Computed values

ordered TiAl$_{0.5}$Ga$_{0.5}$O$_3$ (R3), -1.5% biaxial strain in the (0001) plane by GGA-PBEsol => lattice parameter a 4.949 Å, unit cell dimension c 13.72 Å, D$_{calc}$ 4.939 g/cm³, average distance from each atom to its closest neighbor 1.910 Å, shortest O–neighbor distance in the first coordination shell 1.865 Å, distance from O to its farthest first-shell neighbor 2.123 Å
CuAu-ordered GaAs$_{0.5}$Sb$_{0.5}$ (P$\bar{4}$m2), +2% biaxial strain in the (001) plane by PET-OMat-S (machine-learned potential) => volume per atom 27 Å³ per atom